First-principles data

P-1 HfZrO4(001) [baddeleyite (001)] on P4/nmm BiOF(001) / r²SCAN+rVV10 / work of separation W_sep 1.61 J/m2 / shortest nearest-neighbour distance across the interface 2.17 Å / interface dipole potential 1.25 eV